Calculated properties

N substituting for C (site 3 of 5) in WTi2Si2C5 (R3m) (1 in 20) was studied in HSE06 hybrid DFT (remark: doubtful: the cells may differ in a second way, such as a distortion that only some of them made, so their differences needn't come from the stated change), where its average DOS within approximately ±0.4 eV of the Fermi level equals 0.196 states/eV per atom. Neutral Al(Nb) in D022 niobium trialuminide (#139) (36-atom cell) was studied in MN15-L, where its average DOS within approximately ±0.4 eV of the Fermi level equals 0.236 states/eV per atom.